Calculated properties

europous oxide (EuO) in Fm-3m by r²SCAN → mass density 8.68 g/cc, E_compound − E_competing phases -105 meV atom⁻¹, cohesive energy per atom 5.54 eV/atom, N(EF) 0.47 per eV per atom [measured: density = 8.16 g/cm³]
Zn₅(NH₃)₂(NO₃)₂(OH)₈ in C2/m by r²SCAN+rVV10 → mass density 3.02 g/cc, E_compound − E_competing phases 112 meV atom⁻¹, cohesive energy per atom 3.69 eV/atom
bismuth copper selenium oxide (BiCuOSe) in P4/nmm by r²SCAN+rVV10 → mass density 8.95 g/cc, E_compound − E_competing phases -11 meV atom⁻¹, cohesive energy per atom 3.82 eV/atom [measured: density = 8.9 g/cm³ (298 K, theoretical density from cell)]
V2Ga5 in P4/mbm by r²SCAN → mass density 6.92 g/cc, E_compound − E_competing phases -85 meV atom⁻¹, cohesive energy per atom 3.67 eV/atom, N(EF) 0.19 per eV per atom
NbIn7S2 in P-3m1 by r²SCAN → mass density 6.53 g/cc, E_compound − E_competing phases 31 meV atom⁻¹, cohesive energy per atom 3.30 eV/atom, N(EF) 0.46 per eV per atom
wurtsalt ZnZrN₂ by r²SCAN → mass density 6.24 g/cc, E_compound − E_competing phases -57 meV atom⁻¹, cohesive energy per atom 5.31 eV/atom
BeGeP2 in I-42d by r²SCAN → mass density 3.40 g/cc, E_compound − E_competing phases -40 meV atom⁻¹, cohesive energy per atom 3.95 eV/atom
palladium ditelluride (PdTe₂) in R-3m by optB86b-vdW → mass density 7.68 g/cc, E_compound − E_competing phases 73 meV atom⁻¹, N(EF) 0.52 per eV per atom [measured: PdTe2 (CdI2 type, P-3m1): density = 8.29 g/cm³ (polycrystal)]
Hf₆PtPb in Pm-3 by r²SCAN → mass density 14.74 g/cc, E_compound − E_competing phases 71 meV atom⁻¹, cohesive energy per atom 6.14 eV/atom, N(EF) 0.92 per eV per atom
LiFe₃AlSi₃N₈ in P-4 by r²SCAN → mass density 4.05 g/cc, E_compound − E_competing phases 93 meV atom⁻¹, cohesive energy per atom 5.31 eV/atom, N(EF) 0.51 per eV per atom
NaV₄O₉ in Pc by r²SCAN+U → mass density 3.67 g/cc, E_compound − E_competing phases 48 meV atom⁻¹
MnAl₄P₄Se in R3m by HSE06 → mass density 2.84 g/cc, E_compound − E_competing phases 33 meV atom⁻¹
copper(I) orthovanadate (Cu₃VO₄) in I-42m by r²SCAN+U → mass density 5.40 g/cc, E_compound − E_competing phases 7 meV atom⁻¹
LiBe₂GaTe₄ in I-42m by r²SCAN → mass density 4.87 g/cc, E_compound − E_competing phases 34 meV atom⁻¹, cohesive energy per atom 3.21 eV/atom
SrZnOTe in P6₃mc by r²SCAN → mass density 5.24 g/cc, E_compound − E_competing phases 7 meV atom⁻¹, cohesive energy per atom 3.91 eV/atom
Ag₂ZnGeS₄ in P-42m by r²SCAN → mass density 4.67 g/cc, E_compound − E_competing phases 36 meV atom⁻¹, cohesive energy per atom 3.31 eV/atom [measured: Ag2ZnGeS4 (tetragonal): density = 4.6799 g/cm³ (calculated from X-ray lattice parameters)]
Mn₄GeSi₃ in R3 by r²SCAN → mass density 6.40 g/cc, E_compound − E_competing phases 70 meV atom⁻¹, cohesive energy per atom 4.09 eV/atom, N(EF) 0.29 per eV per atom
BaNi₃P₇ in R3m, spin-unpolarized by r²SCAN → mass density 4.21 g/cc, cohesive energy per atom 3.92 eV/atom, N(EF) 0.425 per eV per atom
PtAuTe₄ in P-3m1 by r²SCAN+rVV10 → mass density 9.85 g/cc, E_compound − E_competing phases 17 meV atom⁻¹, cohesive energy per atom 3.56 eV/atom, N(EF) 0.52 per eV per atom
CaCu₆O₈ in Fm-3m by r²SCAN → mass density 4.75 g/cc, E_compound − E_competing phases 78 meV atom⁻¹, cohesive energy per atom 4.25 eV/atom, N(EF) 0.16 per eV per atom
Cu₂B₃N₃I₂ in P321 by r²SCAN+rVV10 → mass density 4.41 g/cc, cohesive energy per atom 5.34 eV/atom
MnCo₃ in P6₃/mmc by r²SCAN → mass density 8.34 g/cc, E_compound − E_competing phases 208 meV atom⁻¹, cohesive energy per atom 4.27 eV/atom, N(EF) 0.87 per eV per atom
CsKrF₃ in Cmmm by r²SCAN → mass density 4.08 g/cc, E_compound − E_competing phases 115 meV atom⁻¹, cohesive energy per atom 1.82 eV/atom
monoclinic gallia by r²SCAN → mass density 5.93 g/cc, E_compound − E_competing phases -335 meV atom⁻¹, cohesive energy per atom 4.93 eV/atom [measured: density = 5.88 g/cm³ (beta), cohesive energy = 4.94 eV per atom (heats of formation)]